Mn<sub>6</sub>NiZnSn intermetallic (space group P3m1, No. 156) by r2SCAN -> largest atomic moment 3.81 μB, magnetisation 0.00 T, size of the spin polarisation at Fermi level 0.0 %, lead of parallel spins over the best other order -103 meV per magnetic atom